DFT results

* trigonal Zn5Te4Se (P3m1): r2SCAN+rVV10 and r2SCAN highest electromechanical coupling k² in the thickness-shear mode 0.2 %, thin-film piezo coefficient e31f (max.) 0.09 C/m2, maximum thin-film energy harvesting figure of merit 0.1 GPa
* tetragonal CuCd2GaSe4 (copper cadmium gallium selenide) (I-42m): r2SCAN+rVV10 and r2SCAN highest electromechanical coupling k² in the thickness-shear mode 1.8 %, thin-film piezo coefficient e31f (max.) 0.24 C/m2, maximum thin-film energy harvesting figure of merit 0.6 GPa
* orthorhombic MgTa2O6 (magnesium tantalum oxide) (Pmn21): DFT (r2SCAN) highest electromechanical coupling k² in the thickness-shear mode 26.3 %, thin-film piezo coefficient e31f (max.) 4.09 C/m2, maximum thin-film energy harvesting figure of merit 35.8 GPa
* orthorhombic BaSrGa4O8 (barium strontium gallium oxide) (Imm2): DFT (r2SCAN) highest electromechanical coupling k² in the thickness-shear mode 7.3 %, thin-film piezo coefficient e31f (max.) 0.85 C/m2, maximum thin-film energy harvesting figure of merit 6.7 GPa